Q: What does scalar-relativistic ωB97M-V give for an isolated neutral Na–Ca atom pair (lowest-energy state found, classical scattering from the repulsive branch, as a function of c.m. collision energy) (remark: not checked against measurements)?
A: The momentum transfer cross-section σmt at a collision energy of 100 eV is 2.96 Å², the momentum transfer cross-section σmt at a collision energy of 300 eV is 1.50 Å², the momentum transfer cross-section σmt at a collision energy of 1000 eV is 0.689 Å² and the momentum transfer cross-section σmt at a collision energy of 3000 eV is 0.285 Å².

Task: estimate the scalar-relativistic ωB97M-V result for an isolated neutral K–As atom pair (lowest-energy state found, classical scattering from the repulsive branch, as a function of c.m. collision energy) (remark: not checked against measurements).
Answer: momentum transfer cross-section σmt at a collision energy of 100 eV 3.91 Å², momentum transfer cross-section σmt at a collision energy of 300 eV 2.28 Å², momentum transfer cross-section σmt at a collision energy of 1000 eV 1.11 Å² and momentum transfer cross-section σmt at a collision energy of 3000 eV 0.543 Å²

Q: What does scalar-relativistic CCSD(T) give for an isolated pair of neutral Zn and Ga atoms (lowest electronic state found, classical scattering by the repulsive part of the potential, by centre-of-mass energy) (remark: not checked against measurements)?
A: The momentum transfer cross-section σmt at a collision energy of 100 eV is 3.62 Å².

Q: What does scalar-relativistic CCSD(T) give for an isolated neutral Rb–Sb atom pair (lowest-energy state found, classical scattering from the repulsive branch, as a function of c.m. collision energy) (remark: not checked against measurements)?
A: The momentum transfer cross-section σmt at a collision energy of 100 eV is 5.50 Å², the momentum transfer cross-section σmt at a collision energy of 300 eV is 3.35 Å², the momentum transfer cross-section σmt at a collision energy of 1000 eV is 1.84 Å² and the momentum transfer cross-section σmt at a collision energy of 3000 eV is 0.963 Å².

Q: What does scalar-relativistic LDA give for an isolated neutral N–Zn atom pair (lowest-energy state found, classical scattering from the repulsive branch, as a function of c.m. collision energy) (remark: not checked against measurements)?
A: The momentum transfer cross-section σmt at a collision energy of 100 eV is 2.11 Å², the momentum transfer cross-section σmt at a collision energy of 300 eV is 1.18 Å², the momentum transfer cross-section σmt at a collision energy of 1000 eV is 0.578 Å² and the momentum transfer cross-section σmt at a collision energy of 3000 eV is 0.250 Å².

Q: What does scalar-relativistic LDA give for an isolated neutral Ar–Os atom pair (lowest-energy state found, classical scattering from the repulsive branch, as a function of c.m. collision energy) (remark: not checked against measurements)?
A: The momentum transfer cross-section σmt at a collision energy of 100 eV is 4.11 Å², the momentum transfer cross-section σmt at a collision energy of 300 eV is 2.60 Å², the momentum transfer cross-section σmt at a collision energy of 1000 eV is 1.43 Å² and the momentum transfer cross-section σmt at a collision energy of 3000 eV is 0.739 Å².

Q: What does scalar-relativistic ωB97M-V give for an isolated neutral Fe–Kr atom pair (lowest-energy state found, classical scattering from the repulsive branch, as a function of c.m. collision energy) (remark: not checked against measurements)?
A: The momentum transfer cross-section σmt at a collision energy of 100 eV is 3.86 Å², the momentum transfer cross-section σmt at a collision energy of 300 eV is 2.38 Å², the momentum transfer cross-section σmt at a collision energy of 1000 eV is 1.29 Å² and the momentum transfer cross-section σmt at a collision energy of 3000 eV is 0.650 Å².

Q: What does scalar-relativistic r2SCAN give for an isolated pair of neutral Be and Si atoms (lowest electronic state found, classical scattering by the repulsive part of the potential, by centre-of-mass energy) (remark: not checked against measurements)?
A: The momentum transfer cross-section σmt at a collision energy of 100 eV is 1.58 Å², the momentum transfer cross-section σmt at a collision energy of 300 eV is 0.756 Å², the momentum transfer cross-section σmt at a collision energy of 1000 eV is 0.285 Å² and the momentum transfer cross-section σmt at a collision energy of 3000 eV is 0.0900 Å².

Q: What does scalar-relativistic LDA give for an isolated neutral Sn–Tl atom pair (lowest-energy state found, classical scattering from the repulsive branch, as a function of c.m. collision energy) (remark: not checked against measurements)?
A: The momentum transfer cross-section σmt at a collision energy of 100 eV is 5.81 Å², the momentum transfer cross-section σmt at a collision energy of 300 eV is 3.88 Å², the momentum transfer cross-section σmt at a collision energy of 1000 eV is 2.25 Å² and the momentum transfer cross-section σmt at a collision energy of 3000 eV is 1.26 Å².

Task: estimate the scalar-relativistic MP2 result for an isolated neutral Mn–Ru atom pair (lowest-energy state found, classical scattering from the repulsive branch, as a function of c.m. collision energy) (remark: not checked against measurements; less sure, as one determinant describes the pair poorly; far from CCSD(T), as second order isn't enough).
Answer: momentum transfer cross-section σmt at a collision energy of 100 eV 3.54 Å², momentum transfer cross-section σmt at a collision energy of 300 eV 2.35 Å², momentum transfer cross-section σmt at a collision energy of 1000 eV 1.36 Å² and momentum transfer cross-section σmt at a collision energy of 3000 eV 0.720 Å²

Q: What does scalar-relativistic CCSD(T) give for an isolated neutral C–I atom pair (lowest-energy state found, classical scattering from the repulsive branch, as a function of c.m. collision energy) (remark: not checked against measurements)?
A: The momentum transfer cross-section σmt at a collision energy of 100 eV is 3.09 Å², the momentum transfer cross-section σmt at a collision energy of 300 eV is 1.72 Å², the momentum transfer cross-section σmt at a collision energy of 1000 eV is 0.805 Å² and the momentum transfer cross-section σmt at a collision energy of 3000 eV is 0.345 Å².

Q: What does scalar-relativistic r2SCAN give for an isolated neutral Si–Ti atom pair (lowest-energy state found, classical scattering from the repulsive branch, as a function of c.m. collision energy) (remark: not checked against measurements)?
A: The momentum transfer cross-section σmt at a collision energy of 100 eV is 3.16 Å², the momentum transfer cross-section σmt at a collision energy of 300 eV is 1.83 Å², the momentum transfer cross-section σmt at a collision energy of 1000 eV is 0.808 Å² and the momentum transfer cross-section σmt at a collision energy of 3000 eV is 0.359 Å².

Q: What does scalar-relativistic LDA give for an isolated pair of neutral He and Pd atoms (lowest electronic state found, classical scattering by the repulsive part of the potential, by centre-of-mass energy) (remark: not checked against measurements)?
A: The momentum transfer cross-section σmt at a collision energy of 100 eV is 1.49 Å², the momentum transfer cross-section σmt at a collision energy of 300 eV is 0.787 Å², the momentum transfer cross-section σmt at a collision energy of 1000 eV is 0.335 Å² and the momentum transfer cross-section σmt at a collision energy of 3000 eV is 0.121 Å².

Task: estimate the scalar-relativistic ωB97M-V result for an isolated neutral Zr–Os atom pair (lowest-energy state found, classical scattering from the repulsive branch, as a function of c.m. collision energy) (remark: not checked against measurements).
Answer: momentum transfer cross-section σmt at a collision energy of 100 eV 4.71 Å², momentum transfer cross-section σmt at a collision energy of 300 eV 3.23 Å², momentum transfer cross-section σmt at a collision energy of 1000 eV 1.92 Å² and momentum transfer cross-section σmt at a collision energy of 3000 eV 1.07 Å²

Task: estimate the scalar-relativistic LDA result for an isolated neutral He–Rh atom pair (lowest-energy state found, classical scattering from the repulsive branch, as a function of c.m. collision energy) (remark: not checked against measurements).
Answer: momentum transfer cross-section σmt at a collision energy of 100 eV 1.49 Å², momentum transfer cross-section σmt at a collision energy of 300 eV 0.787 Å², momentum transfer cross-section σmt at a collision energy of 1000 eV 0.332 Å² and momentum transfer cross-section σmt at a collision energy of 3000 eV 0.119 Å²

Task: estimate the scalar-relativistic LDA result for an isolated neutral Zr–Pt atom pair (lowest-energy state found, classical scattering from the repulsive branch, as a function of c.m. collision energy) (remark: not checked against measurements).
Answer: momentum transfer cross-section σmt at a collision energy of 100 eV 4.86 Å², momentum transfer cross-section σmt at a collision energy of 300 eV 3.30 Å², momentum transfer cross-section σmt at a collision energy of 1000 eV 1.96 Å² and momentum transfer cross-section σmt at a collision energy of 3000 eV 1.09 Å²

Task: estimate the scalar-relativistic CCSD(T) result for an isolated neutral Sc–Te atom pair (lowest-energy state found, classical scattering from the repulsive branch, as a function of c.m. collision energy) (remark: not checked against measurements).
Answer: momentum transfer cross-section σmt at a collision energy of 100 eV 4.88 Å², momentum transfer cross-section σmt at a collision energy of 300 eV 2.91 Å², momentum transfer cross-section σmt at a collision energy of 1000 eV 1.47 Å² and momentum transfer cross-section σmt at a collision energy of 3000 eV 0.738 Å²

Q: What does scalar-relativistic Hartree-Fock give for an isolated neutral Ge–Rb atom pair (lowest-energy state found, classical scattering from the repulsive branch, as a function of c.m. collision energy) (remark: not checked against measurements)?
A: The momentum transfer cross-section σmt at a collision energy of 100 eV is 4.52 Å², the momentum transfer cross-section σmt at a collision energy of 300 eV is 2.65 Å², the momentum transfer cross-section σmt at a collision energy of 1000 eV is 1.43 Å² and the momentum transfer cross-section σmt at a collision energy of 3000 eV is 0.748 Å².

Q: What does scalar-relativistic CCSD(T) give for an isolated neutral Cl–Ag atom pair (lowest-energy state found, classical scattering from the repulsive branch, as a function of c.m. collision energy) (remark: not checked against measurements)?
A: The momentum transfer cross-section σmt at a collision energy of 100 eV is 3.83 Å², the momentum transfer cross-section σmt at a collision energy of 300 eV is 2.39 Å², the momentum transfer cross-section σmt at a collision energy of 1000 eV is 1.29 Å² and the momentum transfer cross-section σmt at a collision energy of 3000 eV is 0.627 Å².

Task: estimate the scalar-relativistic Hartree-Fock result for an isolated neutral B–Al atom pair (lowest-energy state found, classical scattering from the repulsive branch, as a function of c.m. collision energy) (remark: not checked against measurements).
Answer: momentum transfer cross-section σmt at a collision energy of 100 eV 1.72 Å², momentum transfer cross-section σmt at a collision energy of 300 eV 0.815 Å², momentum transfer cross-section σmt at a collision energy of 1000 eV 0.320 Å² and momentum transfer cross-section σmt at a collision energy of 3000 eV 0.105 Å²

Q: What does scalar-relativistic r2SCAN give for an isolated pair of neutral Cu and Br atoms (lowest electronic state found, classical scattering by the repulsive part of the potential, by centre-of-mass energy) (remark: not checked against measurements)?
A: The momentum transfer cross-section σmt at a collision energy of 100 eV is 3.63 Å², the momentum transfer cross-section σmt at a collision energy of 300 eV is 2.33 Å², the momentum transfer cross-section σmt at a collision energy of 1000 eV is 1.32 Å² and the momentum transfer cross-section σmt at a collision energy of 3000 eV is 0.678 Å².

Task: estimate the scalar-relativistic LDA result for an isolated neutral S–Sb atom pair (lowest-energy state found, classical scattering from the repulsive branch, as a function of c.m. collision energy) (remark: not checked against measurements).
Answer: momentum transfer cross-section σmt at a collision energy of 100 eV 4.25 Å², momentum transfer cross-section σmt at a collision energy of 300 eV 2.53 Å², momentum transfer cross-section σmt at a collision energy of 1000 eV 1.32 Å² and momentum transfer cross-section σmt at a collision energy of 3000 eV 0.635 Å²

Task: estimate the scalar-relativistic PBE0 result for an isolated neutral F–S atom pair (lowest-energy state found, classical scattering from the repulsive branch, as a function of c.m. collision energy) (remark: not checked against measurements).
Answer: momentum transfer cross-section σmt at a collision energy of 100 eV 2.05 Å², momentum transfer cross-section σmt at a collision energy of 300 eV 1.23 Å², momentum transfer cross-section σmt at a collision energy of 1000 eV 0.525 Å² and momentum transfer cross-section σmt at a collision energy of 3000 eV 0.209 Å²

Task: estimate the scalar-relativistic CCSD(T) result for an isolated neutral Al–Bi atom pair (lowest-energy state found, classical scattering from the repulsive branch, as a function of c.m. collision energy) (remark: not checked against measurements).
Answer: momentum transfer cross-section σmt at a collision energy of 100 eV 4.25 Å², momentum transfer cross-section σmt at a collision energy of 300 eV 2.60 Å² and momentum transfer cross-section σmt at a collision energy of 1000 eV 1.37 Å²

Q: What does scalar-relativistic LDA give for an isolated neutral B–Zn atom pair (lowest-energy state found, classical scattering from the repulsive branch, as a function of c.m. collision energy) (remark: not checked against measurements)?
A: The momentum transfer cross-section σmt at a collision energy of 100 eV is 1.89 Å², the momentum transfer cross-section σmt at a collision energy of 300 eV is 1.04 Å², the momentum transfer cross-section σmt at a collision energy of 1000 eV is 0.470 Å² and the momentum transfer cross-section σmt at a collision energy of 3000 eV is 0.188 Å².

Task: estimate the scalar-relativistic MP2 result for an isolated neutral Si–Au atom pair (lowest-energy state found, classical scattering from the repulsive branch, as a function of c.m. collision energy) (remark: not checked against measurements).
Answer: momentum transfer cross-section σmt at a collision energy of 100 eV 4.00 Å², momentum transfer cross-section σmt at a collision energy of 300 eV 2.53 Å² and momentum transfer cross-section σmt at a collision energy of 1000 eV 1.33 Å²

Task: estimate the scalar-relativistic LDA result for an isolated neutral P–Ge atom pair (lowest-energy state found, classical scattering from the repulsive branch, as a function of c.m. collision energy) (remark: not checked against measurements).
Answer: momentum transfer cross-section σmt at a collision energy of 100 eV 3.21 Å², momentum transfer cross-section σmt at a collision energy of 300 eV 1.88 Å², momentum transfer cross-section σmt at a collision energy of 1000 eV 0.970 Å² and momentum transfer cross-section σmt at a collision energy of 3000 eV 0.454 Å²

Q: What does scalar-relativistic MP2 give for an isolated neutral Zr–Ru atom pair (lowest-energy state found, classical scattering from the repulsive branch, as a function of c.m. collision energy) (remark: not checked against measurements; less sure, as one determinant describes the pair poorly; far from CCSD(T), as second order isn't enough)?
A: The momentum transfer cross-section σmt at a collision energy of 100 eV is 4.33 Å², the momentum transfer cross-section σmt at a collision energy of 300 eV is 2.96 Å², the momentum transfer cross-section σmt at a collision energy of 1000 eV is 1.74 Å² and the momentum transfer cross-section σmt at a collision energy of 3000 eV is 0.916 Å².

Task: estimate the scalar-relativistic ωB97M-V result for an isolated neutral Co–Cu atom pair (lowest-energy state found, classical scattering from the repulsive branch, as a function of c.m. collision energy) (remark: not checked against measurements).
Answer: momentum transfer cross-section σmt at a collision energy of 100 eV 3.32 Å², momentum transfer cross-section σmt at a collision energy of 300 eV 2.06 Å², momentum transfer cross-section σmt at a collision energy of 1000 eV 1.08 Å² and momentum transfer cross-section σmt at a collision energy of 3000 eV 0.573 Å²

Task: estimate the scalar-relativistic ωB97M-V result for an isolated neutral Li–Sb atom pair (lowest-energy state found, classical scattering from the repulsive branch, as a function of c.m. collision energy) (remark: not checked against measurements).
Answer: momentum transfer cross-section σmt at a collision energy of 100 eV 2.22 Å², momentum transfer cross-section σmt at a collision energy of 300 eV 1.18 Å², momentum transfer cross-section σmt at a collision energy of 1000 eV 0.490 Å² and momentum transfer cross-section σmt at a collision energy of 3000 eV 0.196 Å²

Q: What does scalar-relativistic Hartree-Fock give for an isolated pair of neutral In and Pt atoms (lowest electronic state found, classical scattering by the repulsive part of the potential, by centre-of-mass energy) (remark: not checked against measurements)?
A: The momentum transfer cross-section σmt at a collision energy of 100 eV is 5.73 Å², the momentum transfer cross-section σmt at a collision energy of 300 eV is 3.74 Å², the momentum transfer cross-section σmt at a collision energy of 1000 eV is 2.14 Å² and the momentum transfer cross-section σmt at a collision energy of 3000 eV is 1.21 Å².

Task: estimate the scalar-relativistic LDA result for an isolated neutral Br–Ta atom pair (lowest-energy state found, classical scattering from the repulsive branch, as a function of c.m. collision energy) (remark: not checked against measurements).
Answer: momentum transfer cross-section σmt at a collision energy of 100 eV 4.84 Å², momentum transfer cross-section σmt at a collision energy of 300 eV 3.10 Å², momentum transfer cross-section σmt at a collision energy of 1000 eV 1.74 Å² and momentum transfer cross-section σmt at a collision energy of 3000 eV 0.973 Å²